Computed values

orthorhombic Rb<sub>2</sub>O<sub>2</sub> (space group Immm) by HSE06 → ε<sub>inf</sub> 2.44, refractive index 1.56, birefringence magnitude 0.065, normal-incidence reflectance below the band gap 0.048, electronic polarizability 6.84 Å³ per formula unit